Formula  Space group  System  Functional  Remark  Formation enthalpy [eV]
vanadium pentoxide  #9  neutral O vacancy defect (Va_O) (site 5 of 5), 28-atom simulation cell, V-rich chemical potentials  SCAN+rVV10  doubtful: it includes the strain energy of another functional's geometry  -1.7